Cu2Ti3O8 (C2/m); a search for hops corrected in HSE06 (with a learned potential, which alone relaxed some or all structures) (remark: here with no correction for the supercell's size); activation energy for oxygen migration in all three dimensions by the vacancy mechanism, calculated with HSE06: 1.92 eV
Mg2ZnAs2 (P3m1); DFT (r2SCAN); formation enthalpy: -0.61 eV per atom
K4MgAu7 (P-3m1); DFT (r2SCAN); bulk modulus B0: 52 GPa
BiRuO3(SeO4) (P-3); r2SCAN+rVV10; calculated band-gap energy: 1.24 eV
NaMgZnBeScSe5 (Pm); HSEsol; calculated minimum direct energy gap: 2.22 eV; calculated density: 4.45 g/cc; energy relative to the most stable decomposition products: 49 meV atom⁻¹
CaLaLuHfO6 (Pc), (100) surface; DFT (r2SCAN); surface formation energy: 1.32 J m⁻²
SrPd2As2 (I4/mmm), (103) surface; DFT (PBEsol); surface formation energy: 0.68 J m⁻²
LiFe3Ir4 (P4/mmm); DFT (r2SCAN); maximum on-site magnetic moment: 3.38 μB; magnetic polarization J: 0.00 T; Fermi-level spin polarization magnitude: 0.00 %; E(lowest non-FM order) − E(FM): -39 meV per magnetic atom
BaPd(SeO3)2 (C2/c), selenium-site arsenic (AsSe); the study of a defect (r2SCAN, along one configuration coordinate); HR factor of the defect: 13.8; acceptor emission bandwidth at RT: 0.54 eV
CrSiTeO8 (P-1); r2SCAN+rVV10; formation enthalpy: -1.76 eV per atom
Ni4Zn3Ge (Im-3m), (110) surface, no spin; DFT (r2SCAN); surface formation energy: 1.41 J m⁻²
La3MgGa3Ge2O14 (P321); hybrid DFT (HSE06); calculated minimum direct energy gap: 5.05 eV
ZnAlPS (R3m); HSE06+D3; calculated band-gap energy: 2.95 eV
Be2SeS (Pmc21); hybrid DFT (HSE06); calculated minimum direct energy gap: 3.89 eV; calculated density: 3.43 g/cc; energy relative to the most stable decomposition products: 21 meV atom⁻¹
BeGa2O4 (R-3), interstitial hydrogen (H_i); derived from HSE06, and from the study of a defect (r2SCAN, against HSE06's band edges); ΔEf(H⁺) for EF at the donor level of hydrogen: 2.10 eV
hexagonal Ni2In (P63/mmc); DFT (PBEsol); calculated density: 9.56 g/cc; energy relative to the most stable decomposition products: 99 meV atom⁻¹; total density of states (TDOS) at EF: 0.53 per eV per atom